{"compound": "Cu2MnSnTe4", "space_group": "I-42m", "method": "r²SCAN+rVV10", "root-mean-square displacement of Cu along one axis at 0 K [Å]": 0.053, "root-mean-square displacement of Mn along one axis at 0 K [Å]": 0.052, "root-mean-square displacement of Sn along one axis at 0 K [Å]": 0.041, "root-mean-square displacement of Te along one axis at 0 K [Å]": 0.041}
{"compound": "CuPtRhS4", "space_group": "Imma", "method": "r2SCAN", "root-mean-square displacement of Cu along one axis at 0 K [Å]": 0.048, "root-mean-square displacement of Pt along one axis at 0 K [Å]": 0.027, "root-mean-square displacement of Rh along one axis at 0 K [Å]": 0.031, "root-mean-square displacement of S along one axis at 0 K [Å]": 0.044}
{"compound": "SrOs2P2", "space_group": "I4/mmm", "method": "r2SCAN", "root-mean-square displacement of Sr along one axis at 0 K [Å]": 0.045, "root-mean-square displacement of Os along one axis at 0 K [Å]": 0.030, "root-mean-square displacement of P along one axis at 0 K [Å]": 0.044}
{"compound": "Ba3S6ScY", "space_group": "R-3c", "method": "r²SCAN+rVV10", "root-mean-square displacement of Ba along one axis at 0 K [Å]": 0.039, "root-mean-square displacement of Y along one axis at 0 K [Å]": 0.039, "root-mean-square displacement of Sc along one axis at 0 K [Å]": 0.045, "root-mean-square displacement of S along one axis at 0 K [Å]": 0.053}
{"compound": "Er2(C2O4)(HPO3)2·4H2O", "space_group": "P-1", "method": "r2SCAN", "root-mean-square displacement of Er along one axis at 0 K [Å]": 0.032, "root-mean-square displacement of H along one axis at 0 K [Å]": 0.145, "root-mean-square displacement of C along one axis at 0 K [Å]": 0.056, "root-mean-square displacement of P along one axis at 0 K [Å]": 0.044, "root-mean-square displacement of O along one axis at 0 K [Å]": 0.069}
{"compound": "Ba2Cr3O7Y", "space_group": "Pmmm", "method": "r²SCAN+U", "root-mean-square displacement of Ba along one axis at 0 K [Å]": 0.034, "root-mean-square displacement of Y along one axis at 0 K [Å]": 0.036, "root-mean-square displacement of Cr along one axis at 0 K [Å]": 0.038, "root-mean-square displacement of O along one axis at 0 K [Å]": 0.057}
{"compound": "CrFeMgO4", "space_group": "P4122", "method": "r²SCAN+U", "root-mean-square displacement of Mg along one axis at 0 K [Å]": 0.048, "root-mean-square displacement of Fe along one axis at 0 K [Å]": 0.037, "root-mean-square displacement of Cr along one axis at 0 K [Å]": 0.035, "root-mean-square displacement of O along one axis at 0 K [Å]": 0.051}
{"compound": "Cu2InO4", "space_group": "I41/a", "method": "r2SCAN", "root-mean-square displacement of Cu along one axis at 0 K [Å]": 0.037, "root-mean-square displacement of In along one axis at 0 K [Å]": 0.034, "root-mean-square displacement of O along one axis at 0 K [Å]": 0.053}
{"compound": "SmTl", "space_group": "Pm-3m", "method": "r2SCAN", "root-mean-square displacement of Sm along one axis at 0 K [Å]": 0.040, "root-mean-square displacement of Tl along one axis at 0 K [Å]": 0.040}
{"compound": "PrMgNi4", "space_group": "F-43m", "method": "r2SCAN", "root-mean-square displacement of Pr along one axis at 0 K [Å]": 0.034, "root-mean-square displacement of Mg along one axis at 0 K [Å]": 0.059, "root-mean-square displacement of Ni along one axis at 0 K [Å]": 0.043}
{"compound": "BiSiTe3", "space_group": "R-3", "method": "r²SCAN+rVV10", "root-mean-square displacement of Bi along one axis at 0 K [Å]": 0.039, "root-mean-square displacement of Si along one axis at 0 K [Å]": 0.052, "root-mean-square displacement of Te along one axis at 0 K [Å]": 0.043}
{"compound": "F6RhZn", "space_group": "R-3", "method": "r2SCAN", "root-mean-square displacement of Zn along one axis at 0 K [Å]": 0.045, "root-mean-square displacement of Rh along one axis at 0 K [Å]": 0.034, "root-mean-square displacement of F along one axis at 0 K [Å]": 0.064}
{"compound": "vacancy-ordered double perovskite Br6Rb2Ti", "method": "r²SCAN+rVV10", "root-mean-square displacement of Rb along one axis at 0 K [Å]": 0.061, "root-mean-square displacement of Ti along one axis at 0 K [Å]": 0.051, "root-mean-square displacement of Br along one axis at 0 K [Å]": 0.055}
{"compound": "Ag3CsPr2Te5", "space_group": "Cmcm", "method": "r²SCAN+rVV10", "root-mean-square displacement of Cs along one axis at 0 K [Å]": 0.048, "root-mean-square displacement of Ag along one axis at 0 K [Å]": 0.051, "root-mean-square displacement of Pr along one axis at 0 K [Å]": 0.039, "root-mean-square displacement of Te along one axis at 0 K [Å]": 0.040}
{"compound": "CoFeNiO4", "space_group": "Imma", "method": "r²SCAN+U", "root-mean-square displacement of Ni along one axis at 0 K [Å]": 0.037, "root-mean-square displacement of Co along one axis at 0 K [Å]": 0.033, "root-mean-square displacement of Fe along one axis at 0 K [Å]": 0.037, "root-mean-square displacement of O along one axis at 0 K [Å]": 0.051}
{"compound": "CsCl-type TlI", "space_group": "Pm-3m", "method": "r²SCAN+rVV10", "root-mean-square displacement of Tl along one axis at 0 K [Å]": 0.052, "root-mean-square displacement of I along one axis at 0 K [Å]": 0.051}
{"compound": "O6RhSmSr3", "space_group": "R-3c", "method": "r2SCAN", "root-mean-square displacement of Sr along one axis at 0 K [Å]": 0.039, "root-mean-square displacement of Sm along one axis at 0 K [Å]": 0.030, "root-mean-square displacement of Rh along one axis at 0 K [Å]": 0.030, "root-mean-square displacement of O along one axis at 0 K [Å]": 0.057}
{"compound": "AgBaSe3Y", "space_group": "Cmcm", "method": "r²SCAN+rVV10", "root-mean-square displacement of Ag along one axis at 0 K [Å]": 0.046, "root-mean-square displacement of Ba along one axis at 0 K [Å]": 0.042, "root-mean-square displacement of Y along one axis at 0 K [Å]": 0.041, "root-mean-square displacement of Se along one axis at 0 K [Å]": 0.043}
{"compound": "BiLaO6Sn", "space_group": "P-31c", "method": "r2SCAN", "root-mean-square displacement of La along one axis at 0 K [Å]": 0.035, "root-mean-square displacement of Bi along one axis at 0 K [Å]": 0.028, "root-mean-square displacement of Sn along one axis at 0 K [Å]": 0.032, "root-mean-square displacement of O along one axis at 0 K [Å]": 0.058}
{"compound": "AuInY", "space_group": "P-62m", "method": "r2SCAN", "root-mean-square displacement of Y along one axis at 0 K [Å]": 0.040, "root-mean-square displacement of Au along one axis at 0 K [Å]": 0.035, "root-mean-square displacement of In along one axis at 0 K [Å]": 0.038}
{"compound": "CuNi", "space_group": "P63/mmc", "method": "r2SCAN", "root-mean-square displacement of Ni along one axis at 0 K [Å]": 0.040, "root-mean-square displacement of Cu along one axis at 0 K [Å]": 0.040}
{"compound": "ordered Mg0.5Zn0.5Se0.5S0.5", "space_group": "P3m1", "method": "r2SCAN", "root-mean-square displacement of Mg along one axis at 0 K [Å]": 0.060, "root-mean-square displacement of Zn along one axis at 0 K [Å]": 0.049, "root-mean-square displacement of Se along one axis at 0 K [Å]": 0.043, "root-mean-square displacement of S along one axis at 0 K [Å]": 0.053}
{"compound": "AlHSiSr", "space_group": "P3m1", "method": "r2SCAN", "root-mean-square displacement of Sr along one axis at 0 K [Å]": 0.044, "root-mean-square displacement of Al along one axis at 0 K [Å]": 0.052, "root-mean-square displacement of Si along one axis at 0 K [Å]": 0.053, "root-mean-square displacement of H along one axis at 0 K [Å]": 0.135}
{"compound": "Zr2SnC MAX phase", "space_group": "P63/mmc", "method": "r2SCAN", "root-mean-square displacement of Zr along one axis at 0 K [Å]": 0.033, "root-mean-square displacement of Sn along one axis at 0 K [Å]": 0.038, "root-mean-square displacement of C along one axis at 0 K [Å]": 0.054}
{"compound": "SmIr2Si2", "space_group": "I4/mmm", "method": "r2SCAN", "root-mean-square displacement of Sm along one axis at 0 K [Å]": 0.032, "root-mean-square displacement of Ir along one axis at 0 K [Å]": 0.027, "root-mean-square displacement of Si along one axis at 0 K [Å]": 0.043}
{"compound": "Co2O7Pt2", "space_group": "Fd-3m", "method": "r²SCAN+U", "root-mean-square displacement of Co along one axis at 0 K [Å]": 0.042, "root-mean-square displacement of Pt along one axis at 0 K [Å]": 0.024, "root-mean-square displacement of O along one axis at 0 K [Å]": 0.054}
{"compound": "3R-MoTe2", "space_group": "R3m", "method": "r²SCAN+rVV10", "root-mean-square displacement of Mo along one axis at 0 K [Å]": 0.034, "root-mean-square displacement of Te along one axis at 0 K [Å]": 0.035}
{"compound": "Ba6Cl2O12PtRu2", "space_group": "P-3m1", "method": "r2SCAN", "root-mean-square displacement of Ba along one axis at 0 K [Å]": 0.039, "root-mean-square displacement of Pt along one axis at 0 K [Å]": 0.028, "root-mean-square displacement of Ru along one axis at 0 K [Å]": 0.033, "root-mean-square displacement of O along one axis at 0 K [Å]": 0.062, "root-mean-square displacement of Cl along one axis at 0 K [Å]": 0.072}
{"compound": "CaMnGe", "space_group": "P4/nmm", "method": "r2SCAN", "root-mean-square displacement of Ca along one axis at 0 K [Å]": 0.052, "root-mean-square displacement of Mn along one axis at 0 K [Å]": 0.046, "root-mean-square displacement of Ge along one axis at 0 K [Å]": 0.042}
{"compound": "Na4TlIn3O8", "space_group": "R-3m", "method": "r2SCAN", "root-mean-square displacement of Na along one axis at 0 K [Å]": 0.062, "root-mean-square displacement of Tl along one axis at 0 K [Å]": 0.029, "root-mean-square displacement of In along one axis at 0 K [Å]": 0.033, "root-mean-square displacement of O along one axis at 0 K [Å]": 0.056}
{"compound": "GaNiO4Zn", "space_group": "C2/c", "method": "r²SCAN+U", "root-mean-square displacement of Zn along one axis at 0 K [Å]": 0.040, "root-mean-square displacement of Ni along one axis at 0 K [Å]": 0.034, "root-mean-square displacement of Ga along one axis at 0 K [Å]": 0.036, "root-mean-square displacement of O along one axis at 0 K [Å]": 0.051}
{"compound": "stannite Cu2CdGeSe4", "space_group": "I-42m", "method": "r2SCAN", "root-mean-square displacement of Cu along one axis at 0 K [Å]": 0.055, "root-mean-square displacement of Cd along one axis at 0 K [Å]": 0.047, "root-mean-square displacement of Ge along one axis at 0 K [Å]": 0.041, "root-mean-square displacement of Se along one axis at 0 K [Å]": 0.043}